Experiment gives Zn2SiO4 (rhombohedral, R-3) a size of the birefringence of 0.02. Experiment gives Zn2SiO4 (willemite) a refractive index of 1.691 (natural mineral).
Task: estimate the HSE06 with independent particles, at long wavelengths result for Zn2SiO4 [I-42d].
Answer: HSE06 independent-particle birefringence in the long-wavelength limit 0.014 and HSE06 independent-particle refractive index in the long-wavelength limit 1.70

Task: estimate the HSE06 with independent particles, at long wavelengths result for Mn1 S2 Sc2 Se2 [Cm].
Answer: HSE06 independent-particle birefringence in the long-wavelength limit 0.065 and HSE06 independent-particle refractive index in the long-wavelength limit 2.63